Computed values

According to DFT (r2SCAN), Tl2Ga4O9 (P3c1) has a density of 8.47 g/cm³, an energy above competing phases of 68 meV/atom and a cohesive energy of 4.32 eV/atom.